Computed values

DFT (r2SCAN) run on LiLaTi₂O₆ [No. 155] finished: crystal density = 4.99 g/cm3, E_hull (compound itself excluded from the hull) = 70 meV/atom, atomization energy per atom = 6.49 eV atom⁻¹
hybrid DFT (HSE06) run on Li2GeF6 [P-31m] finished: calculated smallest direct band-gap energy Eg,dir = 9.05 eV
DFT (r2SCAN) run on CsAg₂F₅ [No. 15] finished: volume per atom = 18.5 Å^3/atom
r2SCAN+rVV10 run on YBr [P21/m] finished: ΔHf = -1.44 eV atom⁻¹
a study of an altermagnet's splitting in HSE06 (with r2SCAN+U's k-mesh correction) run on RbFeF₄ [No. 15] finished: average altermagnetic spin splitting (HSE06) = 0.007 eV
DFT (r2SCAN) run on Sc2Cr4Ge5 [Ibam] finished: volume per atom = 15.9 Å^3/atom
r2SCANh run on NaTl2MoF6 [Fm-3m] finished: ΔHf = -2.52 eV atom⁻¹
DFT (r2SCAN) run on Ag3VO4 [R3c] finished: crystal density = 6.36 g/cm3, E_hull (compound itself excluded from the hull) = 31 meV/atom, atomization energy per atom = 4.31 eV atom⁻¹
DFT (r2SCAN) run on W2Ir2PtB5 [Imm2] finished: net spin moment = 0.00 μB per atom
DFT-PBE run on Sr₂CrSbO₆ [No. 225] finished: ΔHf = -2.20 eV atom⁻¹
r2SCAN+rVV10 run on Rb₉K₂₈Cl₃₇ [No. 115] finished: volume per atom = 35.0 Å^3/atom
DFT (r2SCAN) run on Ca₂CoH₅ [No. 107] finished: crystal density = 2.79 g/cm3, E_hull (compound itself excluded from the hull) = 19 meV/atom, atomization energy per atom = 3.13 eV atom⁻¹
DD-r2SCANH with spin-orbit coupling run on SnO [Pbca] finished: excess of the smallest direct bandgap over the fundamental bandgap at the DD-r2SCANH level = 0.12 eV
hybrid DFT (HSE06) run on TlCuZrS₃ [No. 63] finished: volume per atom = 21.9 Å^3/atom
DFT-PBE run on ThRuAl₂ [No. 63] finished: volume per atom = 19.7 Å^3/atom
r2SCAN+U run on Mn₁₁SiO₂₄ [No. 47] finished: crystal density = 5.14 g/cm3, E_hull (compound itself excluded from the hull) = 16 meV/atom